First-principles data

formula & case & functional & shortest interfacial N-Al bond, adsorbate N to substrate Al [Å] \\
\hline
Zr(NEtMe)4 adsorbed on bare Al(111) & coverage 0.69 per nm², intact & vdW-DF2 & 2.01 \\